Computed values

Calculations on NiSi (nickel monosilicide) (Pmmn, orthorhombic) with r2SCAN yield a DOS near EF (about ±0.2 eV) of 0.253 states/eV per atom and a mean Fermi velocity ⟨vF⟩ of 6.040 10⁵ m/s.
Calculations on Ge2NbSi2Ti (F222, orthorhombic) (+1% uniaxial strain along [010]) with PBEsol yield a DOS near EF (about ±0.2 eV) of 0.283 states/eV per atom, a strain energy Es of 1.345 meV per atom and an axial stress under uniaxial loading (tensile positive) of 2.863 GPa.
Calculations on intermetallic IrCuAl2 (Cmme, orthorhombic) (-1.2% biaxial strain in the (010) plane) with PBEsol yield a DOS near EF (about ±0.2 eV) of 0.073 states/eV per atom, a strain energy Es of 4.966 meV per atom and a mean in-plane stress σ∥ (positive = tensile) of -5.023 GPa.
With PBEsol, we obtain for intermetallic TiTaW6 (Pmmm, orthorhombic) a DOS near EF (about ±0.2 eV) of 0.492 states/eV per atom.
Calculations on lithium manganese cobalt phosphide (Li2MnCoP2) (P-4m2, tetragonal) (+0.5% biaxial strain in the (001) plane) with PBEsol yield a DOS near EF (about ±0.2 eV) of 0.534 states/eV per atom, a strain energy Es of 0.390 meV per atom and a mean in-plane stress σ∥ (positive = tensile) of 1.001 GPa.
With rev-vdW-DF2, we obtain for CGe7 (Amm2, orthorhombic) a DOS near EF (about ±0.2 eV) of 0.130 states/eV per atom.
Calculations on hexagonal close-packed lithium with rSCAN yield a DOS near EF (about ±0.2 eV) of 0.453 states/eV per atom.
With TPSS, we obtain for cadmium zinc oxide (CdZnO2) (P4/mmm, tetragonal) (remark: doubtful) a DOS near EF (about ±0.2 eV) of 0.034 states/eV per atom.